With rev-vdW-DF2, we obtain for demicheleite-(I) (bismuth sulfoiodide) a D$_{calc}$ of 6.61 g cm⁻³ and an E$_{compound}$ − E$_{competing}$ phases of -17 meV per atom. As measured, BiSI (Pnma) has a density of 6.6 g/cm³ (paraelectric phase I).
With r2SCAN, we obtain for TiCrFeS$_{4}$ [Imma, no. 74] a D$_{calc}$ of 3.70 g cm⁻³, an E$_{compound}$ − E$_{competing}$ phases of 27 meV per atom, a cohesive energy (E$_{coh}$) of 4.63 eV atom⁻¹ and a total DOS at the Fermi energy of 0.08 per eV per atom.
With r2SCAN, we obtain for TiLa$_{2}$N$_{3}$H [Immm, no. 71] a modulus of rigidity (G) of 94 GPa and an E of 236 GPa.
With PBE, we obtain for Zn$_{2}$GeS$_{4}$ [I$\bar{4}$2m, no. 121] a D$_{calc}$ of 3.58 g cm⁻³, an E$_{compound}$ − E$_{competing}$ phases of 16 meV per atom and a cohesive energy (E$_{coh}$) of 3.20 eV atom⁻¹.
Calculations on PdLi$_{2}$Sb$_{2}$ [P2$_{1}$/c, no. 14] with r2SCAN+rVV10 yield a D$_{calc}$ of 5.66 g cm⁻³, an E$_{compound}$ − E$_{competing}$ phases of 46 meV per atom and a cohesive energy (E$_{coh}$) of 3.19 eV atom⁻¹.
With PBE, we obtain for Cu$_{3}$CsO$_{4}$ [Cmmm, no. 65] a D$_{calc}$ of 4.30 g cm⁻³, an E$_{compound}$ − E$_{competing}$ phases of 101 meV per atom and a cohesive energy (E$_{coh}$) of 3.66 eV atom⁻¹.
With r2SCAN, we obtain for BaSrC$_{2}$O$_{6}$ [P2$_{1}$/m, no. 11] a D$_{calc}$ of 3.93 g cm⁻³ and a cohesive energy (E$_{coh}$) of 6.04 eV atom⁻¹.
With r2SCAN+rVV10, we obtain for OsCs$_{2}$Cl$_{4}$F$_{2}$ [I4/mmm, no. 139] a net spin moment of 0.00 μB/atom.
With r2SCAN, we obtain for ReLaO$_{2}$N [Pnma, no. 62] a D$_{calc}$ of 9.79 g cm⁻³, an E$_{compound}$ − E$_{competing}$ phases of 224 meV per atom and a cohesive energy (E$_{coh}$) of 6.34 eV atom⁻¹.
Calculations on InNiCl$_{3}$ [I4/mcm, no. 140] with r2SCAN+U+rVV10 yield a D$_{calc}$ of 4.20 g cm⁻³ and an E$_{compound}$ − E$_{competing}$ phases of 153 meV per atom.
With r2SCAN, we obtain for YCa$_{2}$F$_{7}$ [Immm, no. 71] a net spin moment of 0.00 μB/atom.
Calculations on ThOF2 [P21/m] with r2SCAN yield a volume per atom of 15.7 Å3/atom.
Calculations on Co$_{2}$La$_{3}$SrO$_{8}$ [Cm, no. 8] with r2SCAN+U yield a formation enthalpy of -2.90 eV atom⁻¹.
Calculations on triclinic magnesium pyroborate with HSE06 yield a theoretical VBM–CBM gap of 7.25 eV.
Calculations on selenium oxybromide [P2$_{1}$2$_{1}$2$_{1}$, no. 19] with r2SCAN+D4 yield a volume per atom of 27.1 Å3/atom.
Calculations on Al$_{15}$V$_{3}$Ta$_{2}$ [I4/mmm, no. 139] with PBE yield a modulus of rigidity (G) of 101 GPa and an E of 238 GPa.
With r2SCANh, we obtain for alpha-PbO2-type magnesium hydride a formation enthalpy of -0.27 eV atom⁻¹. Measurements on MgH2 (rutile, P42/mnm) find a formation enthalpy of -75.3 kJ/mol, or -0.26 eV/atom.
With r2SCAN+rVV10, we obtain for WVNF$_{5}$ [P4cc, no. 103] a formation enthalpy of -2.45 eV atom⁻¹.
With r2SCAN0, we obtain for AcP$_{3}$O$_{9}$ [C222$_{1}$, no. 20] a net spin moment of 0.00 μB/atom.
With r2SCAN, we obtain for SrGa2As2 [P2/m] a theoretical minimum direct band gap of 0.59 eV.
Calculations on magnesium fluoride [C2/m, no. 12] with HSE06 yield a theoretical minimum direct band gap of 9.01 eV and a D$_{calc}$ of 2.70 g cm⁻³. When MgF2 (P42/mnm) is measured, the optical gap is 11.8 eV (single crystal). When MgF2 (sellaite, P42/mnm) is measured, the density is 3.15 g/cm³ (298 K).
With r2SCAN, we obtain for Ni$_{4}$Ta$_{2}$P [P4$_{2}$/mnm, no. 136] a formation enthalpy of -0.32 eV atom⁻¹.
Calculations on cubic Laves phase LaAl2 [Fd-3m] with BEEF-vdW yield a formation enthalpy of -0.50 eV atom⁻¹. When LaAl2 (Fd-3m) is measured, the formation enthalpy is -36 kcal/mol (298 K).
With PBE, we obtain for cesium tetrachlorochromate(II) [Cmce, no. 64] a volume per atom of 33.4 Å3/atom.
Calculations on HgLuBaF$_{7}$ [I4mm, no. 107] with r2SCAN yield a formation enthalpy of -3.47 eV atom⁻¹.
Calculations on Be$_{4}$Si$_{2}$O$_{9}$H$_{2}$ [Imm2, no. 44] with r2SCAN+rVV10 yield a D$_{calc}$ of 2.37 g cm⁻³, an E$_{compound}$ − E$_{competing}$ phases of 55 meV per atom and a cohesive energy (E$_{coh}$) of 5.92 eV atom⁻¹. Experiment gives Be4Si2O9H2 (bertrandite, Cmc21) a density of 2.6 g/cm³ (from specific gravity).
Calculations on CoIBr [I2$_{1}$2$_{1}$2$_{1}$, no. 24] with r2SCAN+U yield a maximum local moment m$_{max}$ of 2.57 Bohr magnetons, a saturation magnetisation μ_0M_s of 0.00 T and an energy gain of the FM state over the most stable alternative spin configuration of -26 meV per magnetic atom.
With r2SCAN+rVV10, we obtain for Li4Eu3GeAs2 [R-3m] a formation enthalpy of -0.90 eV atom⁻¹.
Calculations on HgBaTe$_{2}$ [Pnma, no. 62] with r2SCAN+rVV10 yield a D$_{calc}$ of 6.67 g cm⁻³, an E$_{compound}$ − E$_{competing}$ phases of 11 meV per atom and a cohesive energy (E$_{coh}$) of 3.13 eV atom⁻¹.
With r2SCAN+U, we obtain for HfCoBi$_{2}$O$_{6}$ [P2$_{1}$/c, no. 14] a theoretical minimum direct band gap of 3.14 eV.
With r2SCAN+rVV10, we obtain for MoTlCl$_{4}$ [C2/c, no. 15] a maximum local moment m$_{max}$ of 1.91 Bohr magnetons, a saturation magnetisation μ_0M_s of 0.00 T and an energy gain of the FM state over the most stable alternative spin configuration of -81.7 meV per magnetic atom.
Calculations on MgNiPt2 [I4/mmm] with PBE yield a volume per atom of 14.6 Å3/atom.